r2SCAN meta-GGA gives NbNi₂Pd₉ (P3̄m1, No. 164) a G-modulus of 63 GPa and a Young's modulus (Y) of 170 GPa.
r2SCAN+rVV10 predicts that PtSe₄W (P3̄m1, No. 164) has a ΔH_f of -0.29 eV atom⁻¹.
spin-polarised G₀W₀@HSE06 gives Fe₂O₆ScV (R3, No. 146) (start: HSE06) an E(lowest unoccupied d) − E_CBM (G₀W₀/HSE06) of 0.00 eV.
r2SCAN meta-GGA predicts that Ba₂Nb₂O₅ (Cmcm, No. 63) has a ΔH_f of -2.88 eV atom⁻¹.
r2SCAN+DMFT at 600 K with a fixed double counting, paramagnetic gives Mn2CuAl (Fm-3m) (double counting: fixed, kelvin: 600) an energy gap from paramagnetic DMFT of 0.0 eV and a largest DMFT instantaneous on-site magnetic moment (z component) of 3.25 Bohr magnetons.
HSE06 hybrid DFT predicts that BeCdSe₂ (I4̄2d, No. 122) has a calculated energy band gap of 2.81 eV.
r2SCAN meta-GGA gives the (100) surface of BiOF (Pbcm) an E_vac − E_VBM of 7.01 eV.
r2SCAN+rVV10 gives GeSe₄Ta (Cmc2₁, No. 36) a mean atomic volume of 22.9 A^3/atom.
r2SCAN meta-GGA gives LiN₂Sb (I4̄2d, No. 122) a calculated energy band gap of 1.96 eV.
rev-vdW-DF2 gives Cs₂Se₃Sn₂ (P2₁3, No. 198) a mean atomic volume of 36.6 A^3/atom.
r2SCAN meta-GGA predicts that Ga₂GeO₅ (Pnnm, No. 58) has a net magnetic moment μ of 0.00 μB/atom.
r2SCAN meta-GGA gives CoSi (P21/c) a ΔH_f of -0.46 eV atom⁻¹. Experimentally, CoSi (P213) has a formation enthalpy of -100 kJ/mol (298 K).
r2SCAN+U gives O₈SiTi₃ (P4̄2₁m, No. 113) a mean atomic volume of 9.8 A^3/atom.
r2SCAN meta-GGA predicts that AlHfMn₃Nb (P6₃mc, No. 186) has a G-modulus of 92 GPa and a Young's modulus (Y) of 210 GPa.
r2SCAN meta-GGA gives GeS₂Se (R3̄, No. 148) a net magnetic moment μ of 0.00 μB/atom.
r2SCAN meta-GGA predicts that NbPd₈V₃ (Pmmm, No. 47) has a mean atomic volume of 14.8 A^3/atom.
r2SCAN+U gives O₁₂SiV₅ (P2/m, No. 10) a G-modulus of 139 GPa and a Young's modulus (Y) of 356 GPa.
r2SCAN+rVV10 gives InMoO₆ (Imm2, No. 44) a ΔH_f of -1.51 eV atom⁻¹.
r2SCAN+rVV10 predicts that the (110) face of Te₄Ti₄V (I4/m, No. 87) has a work function Φ of 3.80 eV.
r2SCAN+U gives Cu₂La₃O₇ (Cmcm, No. 63) a ΔH_f of -2.64 eV atom⁻¹.
a learned potential, on a structure that the potential relaxed and DFT didn't predicts that Y₂Te₃ (yttrium sesquitelluride) (Pnma, No. 62) has a mean atomic volume of the structure optimised with a machine-learned potential and not with DFT of 32.25 A^3/atom, a formation energy from a machine-learning potential on its own relaxed structure without DFT relaxation of -1.564 eV atom⁻¹ and a MLIP energy above competing phases (MLIP-relaxed structure, no DFT relaxation) of 108 meV/atom.
r2SCAN+rVV10 gives the (101̄) face of Cd₅F₅H₆O₇Tl (Pm, No. 6) an E_surf of 0.71 J m⁻².
r2SCAN meta-GGA gives Sc₂O₃ (scandium(III) oxide) (I4/m, No. 87) (no spin) a calculated E_g (direct) of 4.62 eV. In the lab, Sc2O3 (Ia-3) shows a band gap of 5.7 eV.
r2SCAN meta-GGA gives PdB (Fm-3m) a net magnetic moment μ of 0.00 μB/atom.